Compound, Case, Theory, Remark, Result
the reaction CH3CH2I* → C2H5* + I* on Mo(110) precovered with 2.3 acac per nm², "1.75 nm² cell, acac: acetylacetonate", RPBE//rev-vdW-DF2, "the layer has a lower arrangement that the search missed; the reactant is unbound in this method, so this means little", forward activation barrier from the adsorbed reactant 0.99 eV
dissociation of Rh(cyclo[C(CHCH3)CHCHCHCH])(CHD)* into Rh(CHD)* and cyclo[C(CHCH3)CHCHCHCH]* on the Rh(100) surface, "chd: 1,3-cyclohexadiene", RPBE//rev-vdW-DF2, "a bond is so stretched that an adsorbate may be little more than its pieces; an adsorbate's ring lies on the surface, and has nearly left its metal; the barrier may be far too high, as the path may not begin at the reactant's lowest pose; the path may not begin at the reactant's pose; DFT didn't follow the whole path", forward activation barrier from the adsorbed reactant 0.41 eV
surface reaction IrCl(CO)3_ads → IrCl(CO)2_ads + CO_ads on Ir(111) with an O precoverage of 7.8 × 10¹⁴ atoms/cm², surface cell area 1.03 nm², r²SCAN+rVV10//rev-vdW-DF2, "the same calculation in rev-vdW-DF2 missed its lab check on clean surfaces' barriers; the layer rearranges into a higher form than its reference, and a lower one may exist", "forward activation barrier from the adsorbed reactant 0.37 eV; transition-state energy referenced to the vapor-phase reactant -2.15 eV; transition-state energy relative to that on the clean surface, both referenced to the gas phase 1.78 eV"
the reaction Al(C2H5)I2* → Al(C2H5)I* + I* on Al/Cu-terminated θ-CuAl2(101), -, optB88-vdW//rev-vdW-DF2, the same calculation in rev-vdW-DF2 missed its lab check, forward activation barrier from the adsorbed reactant 0.01 eV; transition-state energy referenced to the vapor-phase reactant -1.87 eV
surface reaction Ru(CH2CHCHCH2)(CO)3_ads → Ru(CO)3_ads + CH2CHCHCH2_ads on Ru(0001) with an O precoverage of 10.1 × 10¹⁴ atoms/cm², surface cell area 1.59 nm², rev-vdW-DF2, "this method missed its lab check on clean surfaces' barriers; a ligand is bound by another atom than usual; the barrier may be too high, as the path starts above the reactants' lowest state; only an estimate, as no saddle converged", forward activation barrier from the adsorbed reactant 0.79 eV
"surface Ni(PF3)4 splitting into Ni(PF3)3 and PF3, all adsorbed, on Ni/Si-terminated NiSi(111) precovered with 3.9 I per nm²", surface cell area 1.54 nm², RPBE//rev-vdW-DF2, "the reactant is unbound in this method, so this means little", forward activation barrier from the adsorbed reactant 1.15 eV
reaction Al(N(CH3)2)3* → Al(N(CH3)2)2* + N(CH3)2* on Al/Cu-terminated η2-CuAl(001) (axes b < c < a), -, optB88-vdW//rev-vdW-DF2, the same calculation in rev-vdW-DF2 missed its lab check, forward activation barrier from the adsorbed reactant 0.91 eV; transition-state energy referenced to the vapor-phase reactant -2.24 eV
the reaction Mo((CH3)3CN)(N(CH3)2)2* → Mo((CH3)3CN)(N(CH3)2)* + N(CH3)2* on Mo/Si-terminated tetragonal MoSi2(110), -, optB88-vdW//rev-vdW-DF2, the same calculation in rev-vdW-DF2 missed its lab check, forward activation barrier from the adsorbed reactant 0.60 eV
Hf(HCl)(NH2)Cl* fragmentation step giving Hf(NH2)Cl* + HCl* on a HfN(100) slab with an Hf/N mixed termination, -, r²SCAN+rVV10//rev-vdW-DF2, the same calculation in rev-vdW-DF2 missed its lab check; freeing the products takes more than this barrier; a reactant or product has no intact minimum; further bonds break past the saddle, forward activation barrier from the adsorbed reactant 0.21 eV
reaction AlH2(acac)* → AlH(acac)* + H* on Al/Ru-terminated RuAl(110), acac: acetylacetonate, rev-vdW-DF2, this method missed its lab check; the top lies below the separated reactants or products, forward activation barrier from the adsorbed reactant 0.05 eV; transition-state energy referenced to the vapor-phase reactant -3.72 eV
the reaction SiHOC(CH3)(CHC(CH3)(O))* → acac* + SiH* on Pt(111), acac: acetylacetonate, r²SCAN+rVV10//rev-vdW-DF2, the same calculation in rev-vdW-DF2 missed its lab check, forward activation barrier from the adsorbed reactant 1.05 eV
reaction Ni(tmeda)Cl2* → Ni(CH3N(CH2)CH2CH2N(CH3)CH3)Cl2* + H* on Al/Ni-terminated NiAl(110) precovered with 3.0 CH3CH(CH2)CH3 per nm², "1.64 nm² cell, tmeda: tetramethylethylenediamine", r²SCAN+rVV10//rev-vdW-DF2, "the same calculation in rev-vdW-DF2 missed its lab check on clean surfaces' barriers; the barrier may be far too high, as the path may not begin at the reactant's lowest pose; the barrier may be too low, as DFT didn't follow the whole path; may be bound too weakly, as this method favours another spin", "forward activation barrier from the adsorbed reactant 1.58 eV; transition-state energy referenced to the vapor-phase reactant 0.71 eV; transition-state energy relative to that on the clean surface, both referenced to the gas phase 0.85 eV"